First-principles data

non-crystalline In-Ga oxide of metal composition In:Ga = 2:1, O atom (bonded to 4 In; 3.51 Å from the defect) at an O vacancy holding one H (charge -1; as H on metal; the missing O was bonded to 2 In and 2 Ga; nearest metals In at 1.9 Å, Ga at 2.1 Å, In at 2.2 Å, Ga at 2.3 Å and Ga at 3.4 Å) | r²SCAN (remark: not checked against measurements; a learned potential made the glass; it may ionize in a larger cell; metals trap two of the electrons, and in HSE06 such forms are almost never as stable as charge +1; includes a lasting rearrangement of the glass; without the cell's charged background, about 0.2 eV higher per unit of positive charge; with the core hole its sign may differ) | initial-state ΔBE(O 1s) vs. the O mean in the defect-free film: -0.38 eV | initial-state chemical shift of the O 1s XPS binding energy from the same atom's defect-free value: 0.00 eV
beta-Si$_3$N$_4$, C substitutional on Si next to a Mg substitutional on Si, charge -1, spin 1/2, about C1 symmetry, nucleus: N with 2 Si at 1.68 Å and 1 Mg at 1.97 Å, 2.59 Å from the atom with the most spin | HSE06 | smallest-magnitude principal value of the ¹⁴N hyperfine tensor: 10.5 MHz | nitrogen-14 hyperfine interaction tensor eigenvalue with the middle absolute value: 10.7 MHz | largest-magnitude principal value of the ¹⁴N hyperfine tensor: 49.5 MHz | core-polarization correction to the ¹⁴N Fermi-contact hyperfine coupling: -12.6 MHz
amorphous SiO$_2$ with 4.1 nm⁻² Si-CH$_3$, one impact of a neutral 15 eV Ar atom, normal incidence, aimed 0.1 Å from the highest Si atom, on a line passing 1.28 Å from H 1.7 Å above the top and 1.40 Å from C 0.8 Å above the top, slab at 0 K, depth measured below the host's highest atom, negative above it | r2SCAN molecular dynamics (remark: one trajectory, not a mean; a learned potential made the glass) | nearest-neighbor distance d$_{NN}$ of the projectile at 1.3 fs: 3.00 Å | nearest-neighbor distance d$_{NN}$ of the projectile at 8.8 fs: 2.45 Å | nearest-neighbor distance d$_{NN}$ of the projectile at 16.3 fs: 2.02 Å | nearest-neighbor distance d$_{NN}$ of the projectile at 23.8 fs: 1.98 Å | nearest-neighbor distance d$_{NN}$ of the projectile at 32.8 fs: 2.12 Å | nearest-neighbor distance d$_{NN}$ of the projectile at 44.8 fs: 1.80 Å
bare Si(100), with buckled dimers (p(2×2)), C atom (in C4H10N; bonded to 3 H and C; one of 2 alike) of reacted SiH2(NEt2)2 (split into C4H12NSi (on Si) and C4H10N (on Si)), coverage 0.42 per nm² | HSE06 ΔSCF on r2SCAN+rVV10 geometries (remark: not checked against measurements; other products may be lower) | C 1s chemical shift with respect to C bonded to 3 H and C in BDEAS vapor: -0.75 eV
surface step Al(C$_2$H$_5$)$_3$(ads) → Al(C$_2$H$_5$)$_2$(ads) + C$_2$H$_5$(ads) on Al/Ni-terminated NiAl(110) with a preadsorbed PF$_3$ coverage of 2.1 nm⁻², A = 0.94 nm² | rev-vdW-DF2 | breaking Al-C bond distance at the TS: 2.81 Å | abs(ν$_{imag}$) at the TS, rigid slab: 21 cm-1 | net adsorbate charge at the transition state from Bader analysis: -0.03 e | zero-point energy contribution to the forward activation barrier: -0.03 eV
cubic CeO$_2$, Bi substitutional on Ce | HSE06 (remark: this method missed its lab check) | most positive stable charge state: 1 e | lowest stable net charge: -1 e
non-crystalline In-Zn oxide of metal composition In:Zn = 1:5, 9 O atoms (those within 4 Å of the defect) at an O vacancy (charge 0; the missing O was bonded to 1 In and 3 Zn; nearest metals Zn at 1.3 Å, Zn at 1.5 Å, Zn at 2.1 Å, In at 2.6 Å and In at 3.4 Å) | r²SCAN (remark: not checked against measurements; a learned potential made the glass; includes a lasting rearrangement of the glass) | initial-state contribution to the mean oxygen 1s binding-energy shift from the same atoms in the absence of the defect: 0.11 eV
O at a regular Si–Si bond near the interface of SiO$_2$ on relaxed (unstrained) Si$_{0.25}$Ge$_{0.75}$(001), depth in Si$_{0.25}$Ge$_{0.75}$ = 0.7 Å, relative to interface 2 | r²SCAN (remark: one site in one model; one charge is only metastable; its rebonding leaves an atom further out short of a bond; the same calculation in HSE06 missed its lab check) | ε(0/-1) − E$_{VBM}$, Si$_{0.25}$Ge$_{0.75}$: 2.22 eV | ε(0/-2) − E$_{VBM}$, Si$_{0.25}$Ge$_{0.75}$: 1.42 eV | ε(-1/-2) − E$_{VBM}$, Si$_{0.25}$Ge$_{0.75}$: 0.62 eV
monoclinic HfO$_2$ (P2$_1$/c), F substitutional on O next to a Nb substitutional on Hf, charge 0, spin 1, on the O site with 3 Hf at a mean 2.08 Å, about C1 symmetry, nucleus: Nb with 6 O at 2.09 to 2.27 Å and 1 F at 2.22 Å, part of the defect and with the most spin | HSE06 (remark: transition-metal guests' couplings missed their lab check; the orbital term is left out, and may be large) | dipolar ⁹³Nb hyperfine coupling T (A∥ = A$_{iso}$ + 2T): -26.2 MHz
anatase TiO$_2$ (I41/amd) doped with Zr on 1.56% of the Ti sites (4.6×10²⁰ cm⁻³), neutral dopants arranged periodically, fixed undoped r2SCAN cell, without spin-orbit interaction | r²SCAN (remark: not checked against measurements) | ΔE$_V$ on doping (host-core aligned): -0.006 eV | unfolded spectral weight of the valence band maximum: 99 % | Zr character at the top of the valence band: 0.1 % | shift of the conduction band minimum on doping, referenced to the host atomic cores: 0.010 eV | remaining spectral weight at the bottom of the conduction band: 99 % | Zr character of the CBM: 0.3 %
In-Ga-Zn oxide (amorphous, 2:1:1 metal atomic ratio), O atom (neighbours Zn at 1.87 Å (which has 4 O), Ga at 1.95 Å (5 O), Zn at 2.07 Å (4 O), In at 2.28 Å (5 O); 2.17 Å from the defect) at an O vacancy (charge +2; the missing O was bonded to 1 In, 1 Ga and 2 Zn; nearest metals Zn at 1.9 Å, Ga at 2.0 Å, In at 2.0 Å, Zn at 2.7 Å and Zn at 3.7 Å), 1 eV line broadening, absolute energy scale set by the measured peak of ZnO | LAK with a full core hole on r2SCAN geometries (remark: such values missed their lab check; a learned potential made the glass; includes a lasting rearrangement of the glass) | O K-edge onset energy (σ = 0.25 Mb): 531.75 eV | center of mass of the O K-edge XAS spectrum between 528 and 548 eV: 538.66 eV | photon energy of the 1st of 2 absorption maxima at the oxygen K edge: 534.7 eV | hν at the 2nd of 2 O K-edge absorption maxima: 545.1 eV
intermediate of the gas-phase ligand exchange Cu(hfac)(cod) + BH3 → CuH(cod) + BH2OC(CF3)(CHC(CF3)(O)), singlet, with both the old and the new bonds; cod: 1,5-cyclooctadiene, hfac: hexafluoroacetylacetonate | r2SCAN-D4//ωB97X-D3(BJ) (remark: not checked against measurements) | ΔH_298 with respect to the isolated reactants: -86.8 kJ mol⁻¹
gas-phase reaction ZrCl$_2$I$_2$ + HI → ZrClI$_3$ + HCl | CCSD(T)//ωB97X-D3(BJ) (remark: the same calculation in ωB97M-V missed its lab check on activation energies; its basis overbinds saddles with such heavy atoms, so the barrier is probably too low) | ΔH‡ (298 K, singlet path, vs. separated reactants): 31.5 kJ mol⁻¹
Ge (Fd$\bar{3}$m), Pd_i at the Lomer dislocation, Burgers vector 1/2⟨110⟩, line along ⟨110⟩, glide plane (001), core structure: 5/7 ring, one defect per 16.1 Å of line | r²SCAN (remark: the crystal between the cell's cores is strongly sheared) | d$_{min}$(Pd–X) in bulk, X = any neighboring atom, charge state 0: 2.47 Å | Lowdin charge of Pd, bulk defect in charge state 0: 0.37 e | relaxation volume in the bulk, charge state 0: 15.0 Å3
CH$_3$CH$_2$I* → CH$_3$CHI* + H* on Ru(0001) already carrying 4.9 × 10¹⁴ I adatoms/cm², A = 1.02 nm² | RPBE//rev-vdW-DF2 | reverse E$_a$ relative to isolated adsorbed products: 0.55 eV
Al$_3$Sc (Pm$\bar{3}$m), freestanding 1.3 nm (110) film, 9 atomic layers, Al-terminated on both sides, ordered H adlayer of 4.2 atoms/nm² on the top surface, T = 300 K, transport along [001] | r²SCAN (remark: not checked against measurements) | ballistic conductance divided by width (G$_b$/W): 9.33 G₀/nm | ballistic conductance normalised to cross-sectional area: 0.556 ×10¹⁵ S/m² | ballistic conductance per unit area relative to bulk: 0.957 | relative conductivity σ/σ$_{bulk}$ (constant-τ approximation, same τ for both): 0.649 | G$_{bal}$/G$_{bal}$,clean along the same crystal direction: 0.895
first reaction intermediate in the hydrolytic scission of the Si–O linkage of Si(OH)$_2$F–OSi(OH)$_3$ (modelling SiO$_2$) by H2O in water, 2 further explicit waters, in pure water, associative path; at this point: adduct | ωB97M-V/SMD//B3LYP-D4 | bond order (Wiberg) of the Si–O linkage to the departing fragment: 0.68 | intrinsic atomic orbital (IAO) charge on the Si center: 1.94 e | partial charge on the leaving oxygen from intrinsic atomic orbital analysis: -1.03 e
C on Si's site with added F near the interface of nitrided SiO2 on the polar faces of 4H-SiC, 3.2 Å deep on the 4H-SiC side of interface 1, nitrided SiO$_2$/Si-face 4H-SiC(0001) | HSE06 (remark: one site in one model; not checked against measurements) | ΔE$_{pass}$ (molecular F$_2$ reference, E$_F$ at 4H-SiC midgap, negative if exothermic): -0.85 eV | HF-based passivation reaction energy with 1/2 H$_2$ by-product (negative if exothermic), Fermi energy at mid-gap of 4H-SiC: 2.06 eV
the gas-phase ligand exchange Mo(CH2CHCH2)4 + Si2H6 → MoH(CH2CHCH2)3 + CH2CHCH2SiH2SiH3 | transition-state theory with Eckart tunneling on PBE0-D3(BJ)//ωB97X-D3(BJ) (remark: not checked against measurements; part of the path wasn't followed, so the barrier may be higher) | base-10 logarithm of the limiting high-pressure rate constant k$_∞$ in cm³ molecule⁻¹ s⁻¹ at 100 °C: -30.0 | base-10 logarithm of the limiting high-pressure rate constant k$_∞$ in cm³ molecule⁻¹ s⁻¹ at 200 °C: -26.7 | base-10 logarithm of the limiting high-pressure rate constant k$_∞$ in cm³ molecule⁻¹ s⁻¹ at 300 °C: -24.5 | base-10 logarithm of the limiting high-pressure rate constant k$_∞$ in cm³ molecule⁻¹ s⁻¹ at 400 °C: -22.9
hexagonal La$_2$O$_3$(0001) hydroxylated to 10.0 OH/nm², reaction O-H* + InMe3 → O-InMe2* + CH4 (first ligand exchange), surface supercell of 1.20 nm² | HSE06-D3(BJ)//r2SCAN+rVV10 (remark: not checked against measurements) | adsorption energy before reaction (negative if bound): -1.75 eV | energy change from the separated reactants to the separated products, at the energetically preferred site found: -2.16 eV
N_O defect in a-In-Ga-Zn-O with a cation ratio of In:Ga:Zn = 1:2:1, 3-fold O site, pre-defect distances 1.82/1.87 Å to Ga and 2.08 Å to In | HSE06 (remark: a learned potential made the glass; not checked against measurements, and a related check on crystals missed; the RPA puts such levels lower in energy; one site in one model; includes a lasting rearrangement of the glass) | (1+/1−) level's depth below the conduction band minimum: 0.97 eV
Si2N2O (Cmc21), B on Si's site next to P on Si's site, charge 0, C1 symmetry, local vibrational mode: the highest of 2, mainly a stretch of O-P | r²SCAN (remark: may lie within the host's longitudinal optical band) | modal KE fraction (O neighbour, 1.48 Å from defect P): 0.53 | KE(defect P)/KE(mode): 0.34
bare amorphous Al2O3, F atom (in F5W; bonded to W; one of 3 alike) of reacted WF6 (split into F5W (on Al and O) and F (on Al)), coverage 0.90 per nm² | r2SCAN ΔSCF on r2SCAN+rVV10 geometries (remark: not checked against measurements; one small patch, and a learned potential made the glass; other products may be lower; less sure, as electrons probably drifted into a level that the hole pulls down) | ΔBE(F 1s) vs. F bonded to W in WF$_6$(g): -1.41 eV | final-state term of ΔBE(F 1s) vs. gas-phase WF$_6$ (reference F bonded to W): -1.17 eV
palladium volume diffusion in crystalline fcc copper | r²SCAN (remark: this method missed its lab check) | Q (formation + migration): 2.07 eV